Within RPBE on r2SCAN+rVV10 geometries, one Re adatom on free-standing 1L 1H-MoS₂ with one substitutional Nb (Nb_Mo) (remark: the same calculation in r2SCAN+rVV10 missed its lab check) is found to have an energy at the top of the pass-through barrier, relative to the atom far from the sheet of 0.16 eV and an energy of the penetration transition state referenced to the adatom on the pristine sheet of 1.13 eV.